DFT results

MoO2Br2* dissociation to MoOBr2* + O* on CO/Mo(321) with 7.2 CO species/nm², slab area 1.11 × 10⁻¹⁴ cm² per cell
functional: optB88-vdW//rev-vdW-DF2
remark: the same calculation in rev-vdW-DF2 missed its lab check on clean surfaces' barriers; the layer rearranges into a higher form than its reference, and a lower one may exist
energy of the transition state relative to the gas-phase reactant: -4.01 eV
energy of the transition state less that on the clean surface, both relative to the gas: 2.15 eV

reaction Rh(C2H4)2(acac)* → Rh(C2H4)(acac)* + C2H4* on Rh(111) precovered with 6.4 CH3 per nm², 1.57 nm² cell, acac: acetylacetonate
functional: RPBE//rev-vdW-DF2
remark: a lower path may have been missed; DFT didn't follow the whole path
energy of the transition state relative to the gas-phase reactant: 3.73 eV